Relaxed structures from a DFT study of these cases:
- the reaction Al* + pyridine(g) → Al(py)* (py = pyridine) at a top Al atom (originally bonded to 5 F) on amorphous AlF3
- the reaction Al(py)* + 3 F* → Al vacancy + AlF3(py)(g) (py = pyridine) at a top Al atom (originally bonded to 5 F) on amorphous AlF3
- the reaction Al* + 3 F* → Al vacancy + AlF3(g) at a top Al atom (originally bonded to 5 F) on amorphous AlF3
- the reaction Al* + 3 F* + pyridine(g) → Al vacancy + AlF3(py)(g) (py = pyridine) at a top Al atom (originally bonded to 5 F) on amorphous AlF3
- a top Al atom (originally bonded to 5 F) carrying 1 py (py = pyridine) on amorphous AlF3

They can include metastable forms and reference structures, such as a clean host or a free molecule. Learned potentials proposed many of the starting structures, and made any amorphous part.

A slab (Al26C5F78H5N), relaxed in r2SCAN+rVV10 with the first 46 atoms held:
115
Lattice="11.8 0 0 0 11.8 0 0 0 30" pbc="T T F"
F 4.232 4.825 6
F 7.532 1.779 6.13
F 10.342 5.325 6.443
F 2.016 9.974 6.829
F 7.903 9.888 6.899
Al 4.697 4.267 7.444
F 6.122 3.341 7.53
Al 11.364 5.458 7.707
F 3.71 11.646 7.723
Al 7.35 1.844 7.753
F 1.009 4.67 7.779
F 11.747 7.155 7.963
F 8.115 0.281 8.149
F 3.412 3.431 8.271
Al 2.283 10.611 8.316
F 5.844 1.202 8.478
F 8.47 3.032 8.482
Al 7.776 10.323 8.475
F 5.192 5.487 8.572
F 8.336 5.902 8.649
F 10.634 9.55 8.709
F 6.002 10.549 8.81
F 1.229 0.101 8.916
F 10.462 4.67 9.047
F 7.917 8.578 9.028
F 1.334 9.37 9.172
Al 4.735 11.797 9.189
F 10.519 0.716 9.45
Al 11.653 8.364 9.37
F 3.644 1.397 9.634
Al 8.75 4.389 9.651
F 3.485 10.546 9.693
F 10.215 7.314 9.765
F 1.349 2.265 10.023
F 6.98 4.283 10.031
F 1.316 7.132 9.981
Al 8.42 7.184 9.966
Al 3.026 3.008 10.056
Al 0.193 0.911 10.197
F 8.186 10.702 10.195
F 4.612 3.821 10.345
F 2.213 4.594 10.252
F 6.625 6.798 10.317
F 7.722 1.379 10.414
Al 5.566 5.362 10.387
F 4.015 6.357 10.532
F 5.324 0.176 10.88
F 8.839 5.686 10.891
F 9.339 3.336 10.954
Al 2.306 6.22 11.124
F 11.469 8.99 11.109
F 0.525 11.387 11.338
Al 8.434 0.213 11.386
F 8.637 8.198 11.447
F 11.198 1.844 11.527
F 3.252 2.463 11.797
F 0.775 5.868 11.943
F 9.891 11.089 11.892
F 5.309 9.746 12.055
F 5.823 5.03 12.163
F 2.493 7.559 12.316
F 3.107 5.121 12.429
Al 11.395 10.163 12.442
F 7.11 11.578 12.498
F 3.442 11.679 12.547
F 8.932 1.455 12.599
Al 10.034 2.855 12.556
F 11.224 4.142 12.573
Al 5.288 11.459 12.593
F 5.274 7.319 12.657
F 10.262 6.632 12.755
F 7.614 6.533 12.88
F 1.353 1.776 13.048
F 1.1 9.464 13.1
Al 8.891 7.793 13.181
Al 3.158 1.524 13.319
F 4.989 1.278 13.442
Al 11.621 5.662 13.428
F 10.165 9.113 13.355
F 8.978 3.976 13.49
F 7.415 8.91 13.519
Al 5.538 8.822 13.615
Al 6.108 6.039 13.662
F 11.606 11.413 13.804
F 10.892 2.114 14.015
Al 2.068 8.185 14.033
F 3.777 8.866 13.973
Al 3.012 4.908 14.12
F 0.535 7.152 14.06
F 1.269 4.698 14.225
F 5.529 10.578 14.195
F 3.25 3.135 14.256
F 4.745 5.118 14.421
Al 0.508 1.081 14.462
H 7.281 2.621 14.632
F 2.386 0.706 14.719
F 2.844 6.561 14.673
F 7.149 5.124 14.798
F 8.953 7.003 14.767
F 5.908 7.485 14.826
F 10.677 5.178 14.869
Al 8.903 5.087 15.266
H 7.087 0.321 15.536
C 7.901 2.293 15.455
F 1.773 8.863 15.526
N 8.767 3.196 15.945
C 7.805 1.011 15.959
F 0.311 1.28 16.087
F 8.924 5.618 16.852
C 8.644 0.637 17.001
C 9.562 2.838 16.966
H 10.225 3.607 17.34
H 8.605 11.433 17.406
C 9.536 1.567 17.51
H 10.223 1.317 18.305

A slab (Al26C5F78H5N), relaxed in r2SCAN+rVV10 with the first 46 atoms held:
115
Lattice="11.8 0 0 0 11.8 0 0 0 30" pbc="T T F"
F 4.232 4.825 6
F 7.532 1.779 6.13
F 10.342 5.325 6.443
F 2.016 9.974 6.829
F 7.903 9.888 6.899
Al 4.697 4.267 7.444
F 6.122 3.341 7.53
Al 11.364 5.458 7.707
F 3.71 11.646 7.723
Al 7.35 1.844 7.753
F 1.009 4.67 7.779
F 11.747 7.155 7.963
F 8.115 0.281 8.149
F 3.412 3.431 8.271
Al 2.283 10.611 8.316
F 5.844 1.202 8.478
F 8.47 3.032 8.482
Al 7.776 10.323 8.475
F 5.192 5.487 8.572
F 8.336 5.902 8.649
F 10.634 9.55 8.709
F 6.002 10.549 8.81
F 1.229 0.101 8.916
F 10.462 4.67 9.047
F 7.917 8.578 9.028
F 1.334 9.37 9.172
Al 4.735 11.797 9.189
F 10.519 0.716 9.45
Al 11.653 8.364 9.37
F 3.644 1.397 9.634
Al 8.75 4.389 9.651
F 3.485 10.546 9.693
F 10.215 7.314 9.765
F 1.349 2.265 10.023
F 6.98 4.283 10.031
F 1.316 7.132 9.981
Al 8.42 7.184 9.966
Al 3.026 3.008 10.056
Al 0.193 0.911 10.197
F 8.186 10.702 10.195
F 4.612 3.821 10.345
F 2.213 4.594 10.252
F 6.625 6.798 10.317
F 7.722 1.379 10.414
Al 5.566 5.362 10.387
F 4.015 6.357 10.532
F 5.324 0.176 10.88
F 8.839 5.686 10.891
F 9.34 3.336 10.953
Al 2.306 6.22 11.124
F 11.469 8.99 11.109
F 0.525 11.387 11.338
Al 8.435 0.213 11.386
F 8.637 8.198 11.447
F 11.199 1.845 11.527
F 3.252 2.463 11.796
F 0.775 5.868 11.943
F 9.891 11.089 11.892
F 5.309 9.747 12.054
F 5.823 5.03 12.164
F 2.493 7.559 12.316
F 3.108 5.121 12.429
Al 11.395 10.163 12.442
F 7.11 11.578 12.498
F 3.442 11.679 12.547
F 8.933 1.454 12.599
Al 10.034 2.855 12.556
F 11.224 4.142 12.573
Al 5.288 11.459 12.592
F 5.274 7.319 12.657
F 10.262 6.633 12.755
F 7.614 6.534 12.881
F 1.354 1.775 13.047
F 1.1 9.464 13.1
Al 8.891 7.794 13.182
Al 3.158 1.525 13.318
F 4.989 1.279 13.44
Al 11.62 5.663 13.428
F 10.165 9.115 13.357
F 8.979 3.974 13.489
F 7.414 8.91 13.518
Al 5.537 8.823 13.614
Al 6.108 6.04 13.662
F 11.606 11.413 13.804
F 10.893 2.113 14.015
Al 2.068 8.185 14.033
F 3.777 8.867 13.972
Al 3.013 4.908 14.12
F 0.535 7.152 14.061
F 1.269 4.698 14.225
F 5.528 10.578 14.195
F 3.25 3.135 14.255
F 4.745 5.118 14.421
Al 0.508 1.081 14.463
H 7.277 2.63 14.628
F 2.388 0.707 14.719
F 2.844 6.561 14.673
F 7.15 5.126 14.799
F 8.953 7.006 14.768
F 5.907 7.486 14.826
F 10.676 5.179 14.869
Al 8.903 5.089 15.27
C 7.897 2.297 15.449
H 7.086 0.324 15.514
F 1.774 8.862 15.526
C 7.804 1.011 15.942
N 8.763 3.198 15.945
F 0.314 1.28 16.087
F 8.927 5.619 16.854
C 8.649 0.628 16.977
C 9.557 2.833 16.964
H 10.217 3.6 17.345
H 8.616 11.419 17.369
C 9.537 1.557 17.494
H 10.225 1.301 18.287

A slab (Al26C5F78H5N), relaxed in r2SCAN+rVV10 with the first 46 atoms held:
115
Lattice="11.8 0 0 0 11.8 0 0 0 30" pbc="T T F"
F 4.232 4.825 6
F 7.532 1.779 6.13
F 10.342 5.325 6.443
F 2.016 9.974 6.829
F 7.903 9.888 6.899
Al 4.697 4.267 7.444
F 6.122 3.341 7.53
Al 11.364 5.458 7.707
F 3.71 11.646 7.723
Al 7.35 1.844 7.753
F 1.009 4.67 7.779
F 11.747 7.155 7.963
F 8.115 0.281 8.149
F 3.412 3.431 8.271
Al 2.283 10.611 8.316
F 5.844 1.202 8.478
F 8.47 3.032 8.482
Al 7.776 10.323 8.475
F 5.192 5.487 8.572
F 8.336 5.902 8.649
F 10.634 9.55 8.709
F 6.002 10.549 8.81
F 1.229 0.101 8.916
F 10.462 4.67 9.047
F 7.917 8.578 9.028
F 1.334 9.37 9.172
Al 4.735 11.797 9.189
F 10.519 0.716 9.45
Al 11.653 8.364 9.37
F 3.644 1.397 9.634
Al 8.75 4.389 9.651
F 3.485 10.546 9.693
F 10.215 7.314 9.765
F 1.349 2.265 10.023
F 6.98 4.283 10.031
F 1.316 7.132 9.981
Al 8.42 7.184 9.966
Al 3.026 3.008 10.056
Al 0.193 0.911 10.197
F 8.186 10.702 10.195
F 4.612 3.821 10.345
F 2.213 4.594 10.252
F 6.625 6.798 10.317
F 7.722 1.379 10.414
Al 5.566 5.362 10.387
F 4.015 6.357 10.532
F 5.321 0.188 10.877
F 8.836 5.68 10.898
F 9.323 3.321 10.957
Al 2.292 6.217 11.132
F 11.497 9.003 11.093
F 0.567 11.405 11.336
Al 8.427 0.2 11.376
F 11.221 1.856 11.521
F 8.62 8.188 11.459
F 3.252 2.48 11.798
F 9.934 11.135 11.818
F 0.746 5.869 11.953
F 5.234 9.759 12.039
F 5.857 5.042 12.165
F 2.475 7.548 12.329
F 3.085 5.121 12.435
Al 11.421 10.19 12.414
Al 10.05 2.807 12.524
F 7.094 11.583 12.492
F 3.42 11.71 12.538
F 8.951 1.417 12.592
F 11.125 4.183 12.564
F 5.297 7.313 12.645
Al 5.263 11.463 12.584
F 10.223 6.687 12.803
F 7.678 6.54 13.014
F 1.358 1.808 13.054
F 1.112 9.476 13.096
Al 8.883 7.904 13.24
Al 3.158 1.548 13.319
F 10.182 9.222 13.289
F 4.982 1.292 13.438
Al 11.557 5.696 13.435
F 7.329 8.99 13.426
F 8.903 3.79 13.537
Al 5.515 8.823 13.592
Al 6.127 6.041 13.679
F 11.628 11.443 13.787
F 10.905 2.126 14.002
Al 2.045 8.189 14.044
F 3.764 8.841 13.98
Al 2.978 4.924 14.127
F 0.507 7.16 14.083
F 1.219 4.709 14.223
F 5.477 10.593 14.182
F 3.231 3.155 14.267
F 4.722 5.147 14.41
Al 0.527 1.095 14.466
H 7.339 2.133 14.538
F 2.386 0.724 14.723
F 2.804 6.562 14.703
F 7.134 4.99 14.763
F 10.521 5.14 14.81
F 5.913 7.487 14.82
F 8.986 7.535 14.88
Al 8.832 4.604 15.22
C 7.934 1.831 15.39
H 7.265 11.606 15.396
F 1.761 8.885 15.531
C 7.902 0.539 15.87
N 8.71 2.783 15.944
F 0.303 1.317 16.085
F 8.839 5.314 16.72
C 8.709 0.206 16.953
C 9.462 2.469 17.012
H 8.726 10.992 17.331
H 10.047 3.277 17.432
C 9.493 1.19 17.535
H 10.144 0.973 18.369

A slab (Al26C5F78H5N), relaxed in r2SCAN+rVV10 with the first 46 atoms held:
115
Lattice="11.8 0 0 0 11.8 0 0 0 30" pbc="T T F"
F 4.232 4.825 6
F 7.532 1.779 6.13
F 10.342 5.325 6.443
F 2.016 9.974 6.829
F 7.903 9.888 6.899
Al 4.697 4.267 7.444
F 6.122 3.341 7.53
Al 11.364 5.458 7.707
F 3.71 11.646 7.723
Al 7.35 1.844 7.753
F 1.009 4.67 7.779
F 11.747 7.155 7.963
F 8.115 0.281 8.149
F 3.412 3.431 8.271
Al 2.283 10.611 8.316
F 5.844 1.202 8.478
F 8.47 3.032 8.482
Al 7.776 10.323 8.475
F 5.192 5.487 8.572
F 8.336 5.902 8.649
F 10.634 9.55 8.709
F 6.002 10.549 8.81
F 1.229 0.101 8.916
F 10.462 4.67 9.047
F 7.917 8.578 9.028
F 1.334 9.37 9.172
Al 4.735 11.797 9.189
F 10.519 0.716 9.45
Al 11.653 8.364 9.37
F 3.644 1.397 9.634
Al 8.75 4.389 9.651
F 3.485 10.546 9.693
F 10.215 7.314 9.765
F 1.349 2.265 10.023
F 6.98 4.283 10.031
F 1.316 7.132 9.981
Al 8.42 7.184 9.966
Al 3.026 3.008 10.056
Al 0.193 0.911 10.197
F 8.186 10.702 10.195
F 4.612 3.821 10.345
F 2.213 4.594 10.252
F 6.625 6.798 10.317
F 7.722 1.379 10.414
Al 5.566 5.362 10.387
F 4.015 6.357 10.532
F 5.314 0.186 10.877
F 8.835 5.683 10.9
F 9.317 3.32 10.96
Al 2.292 6.215 11.127
F 11.507 9.003 11.096
F 0.578 11.405 11.335
Al 8.416 0.198 11.383
F 8.618 8.196 11.45
F 11.217 1.854 11.522
F 3.24 2.485 11.798
F 9.94 11.138 11.804
F 0.736 5.864 11.936
F 5.202 9.759 12.045
F 5.866 5.052 12.168
F 2.463 7.538 12.341
F 3.084 5.122 12.431
Al 11.425 10.204 12.41
Al 10.031 2.785 12.533
F 7.084 11.56 12.48
F 3.405 11.706 12.53
F 8.938 1.402 12.602
F 11.095 4.184 12.564
Al 5.258 11.47 12.592
F 5.288 7.318 12.659
F 10.209 6.697 12.818
F 7.687 6.553 13.032
F 1.35 1.819 13.066
F 1.103 9.467 13.119
Al 8.871 7.939 13.224
Al 3.146 1.538 13.318
F 10.182 9.233 13.274
F 4.963 1.293 13.43
Al 11.55 5.687 13.406
F 7.312 8.992 13.404
F 8.885 3.777 13.534
Al 5.5 8.839 13.598
Al 6.128 6.05 13.678
F 11.631 11.45 13.779
F 10.898 2.135 14.003
F 3.746 8.827 14.008
Al 2.975 4.911 14.119
F 0.49 7.14 14.091
Al 2.034 8.178 14.053
F 1.206 4.705 14.203
F 5.459 10.589 14.184
F 3.226 3.155 14.274
F 4.725 5.151 14.409
Al 0.507 1.107 14.479
F 2.381 0.717 14.721
F 2.791 6.54 14.715
F 7.156 5.04 14.804
F 10.501 5.166 14.815
F 5.916 7.494 14.832
F 8.984 7.635 14.883
Al 8.847 4.531 15.19
F 1.725 8.818 15.564
F 8.765 3.104 16.025
F 0.31 1.317 16.097
H 10.55 6.726 16.483
N 8.816 5.657 16.832
C 9.739 6.569 17.176
H 7.075 4.679 17.355
C 7.779 5.442 17.66
C 9.648 7.301 18.345
H 10.414 8.03 18.571
C 7.617 6.143 18.838
C 8.566 7.094 19.186
H 6.758 5.944 19.465
H 8.463 7.665 20.101
